First-principles data

Ga<sub>7</sub>Cu<sub>5</sub>La (Imm2)
functional: r2SCAN meta-GGA
volume per atom: 15.3 Å^3/atom

Ga<sub>2</sub>BiTe<sub>3</sub> (Immm)
functional: r2SCAN+rVV10
density: 7.15 g/cm3
decomposition energy ΔE<sub>d</sub> (compound minus competing phases): 169 meV per atom
energy of cohesion: 2.87 eV/atom
D(E<sub>F</sub>): 0.42 per eV per atom